Calculated properties

With HSE06 hybrid DFT, we obtain for CsPdTe₂ (space group #64) a theoretical direct gap Eg^dir of 1.31 eV.
Calculations on TeSe₂ (space group #166) with optB86b-vdW yield a theoretical band gap Eg of 0.00 eV.